First-principles data

SevenNet-l3i5 (machine-learned potential) gives Hf2MoWO10 (Cm) a mean atomic volume of 14 Å^3/atom.

PBE predicts that the (11-20) surface of InGaAsBi (R3m) (6.7 Å film) has an EA of 4.3 eV.